Compound & Symmetry & Case & Functional & Remark & Result \\
\hline
Ga2SbAsSe3Te3 & - & sheet & GGA-PBEsol & - & enthalpy of formation -0.2 eV atom⁻¹ \\
cubic BiSi3 & Im-3m & biaxially strained by +1% in the (001) plane & r²SCAN & - & DOS within ~0.2 eV of EF 0.533 states/eV per atom; ΔE vs. the undeformed cell 2.340 meV atom⁻¹; average in-plane stress (tensile positive) 1.895 GPa \\
tetragonal BaCaPd4Sb4 & I4/mmm & - & LDA & - & DOS within ~0.2 eV of EF 0.387 states/eV per atom \\
tetragonal SrMnP2 & P4/nmm & - & GGA-PBEsol & not the ground state & volume 19 A^3/atom \\